Simulation summary

1. orthorhombic C₃H₅KN₂O₅ [Pnnm]: r2SCAN+rVV10 mean K on-site force constant 53 N/m, mean C on-site force constant 883 N/m, mean O on-site force constant 461 N/m, mean N on-site force constant 834 N/m, mean H on-site force constant 264 N/m
2. orthorhombic-I ZrO2 [Pbca]: DFT-r2SCAN mean Zr on-site force constant 338 N/m, mean O on-site force constant 211 N/m
3. Sm2OS2 [P21/c]: DFT-r2SCAN mean Sm on-site force constant 167 N/m, mean O on-site force constant 158 N/m, mean S on-site force constant 103 N/m
4. monoclinic AgBiO₂ [P2₁/m]: r2SCAN+rVV10 mean Ag on-site force constant 131 N/m, mean Bi on-site force constant 222 N/m, mean O on-site force constant 153 N/m
5. trigonal AgCuF₆ [P312]: DFT-r2SCAN mean Ag on-site force constant 347 N/m, mean Cu on-site force constant 371 N/m, mean F on-site force constant 120 N/m
6. monoclinic ordered AgInSe₀.₅S₁.₅ [C2]: r2SCAN+rVV10 mean Ag on-site force constant 48 N/m, mean In on-site force constant 154 N/m, mean Se on-site force constant 124 N/m, mean S on-site force constant 131 N/m
7. vacancy-ordered double perovskite Rb2TeCl6 [Fm-3m]: r2SCAN+rVV10 mean Rb on-site force constant 17 N/m, mean Te on-site force constant 227 N/m, mean Cl on-site force constant 54 N/m
8. tetragonal Cu₂InBS₄ [I4̄]: DFT-r2SCAN mean Cu on-site force constant 60 N/m, mean In on-site force constant 167 N/m, mean B on-site force constant 200 N/m, mean S on-site force constant 184 N/m
9. double perovskite Sr₂ZnUO₆: DFT-r2SCAN mean Sr on-site force constant 103 N/m, mean Zn on-site force constant 111 N/m, mean U on-site force constant 693 N/m, mean O on-site force constant 146 N/m
10. rhombohedral Y(HCO₂)₃ [R3m]: DFT-r2SCAN mean Y on-site force constant 192 N/m, mean H on-site force constant 228 N/m, mean C on-site force constant 940 N/m, mean O on-site force constant 428 N/m
11. hexagonal BaFe₄O₇ [P6₃/m]: r2SCAN+U mean Ba on-site force constant 78 N/m, mean Fe on-site force constant 293 N/m, mean O on-site force constant 195 N/m
12. tetragonal BaGd₂PtO₅ [P4/mbm]: DFT-r2SCAN mean Ba on-site force constant 84 N/m, mean Gd on-site force constant 207 N/m, mean Pt on-site force constant 438 N/m, mean O on-site force constant 168 N/m
13. orthorhombic Y₂Te₂S [Ibam]: r2SCAN+rVV10 mean Y on-site force constant 107 N/m, mean Te on-site force constant 82 N/m, mean S on-site force constant 119 N/m
14. orthorhombic MnAl₆: DFT-r2SCAN mean Mn on-site force constant 205 N/m, mean Al on-site force constant 113 N/m
15. monoclinic Y₂WO₆: DFT-r2SCAN mean Y on-site force constant 226 N/m, mean W on-site force constant 683 N/m, mean O on-site force constant 225 N/m
16. InZr2(PO4)3 [R-3c]: DFT-r2SCAN mean In on-site force constant 20 N/m, mean Zr on-site force constant 386 N/m, mean P on-site force constant 1002 N/m, mean O on-site force constant 343 N/m